Calculated properties

Pt$_{2}$GeSi(010) surface in Pmc2$_{1}$, 6.0 Å film / PBEsol / work function 4.84 eV
CoWP(001) surface in Pnma, 6.7 Å film / PBEsol / work function 4.34 eV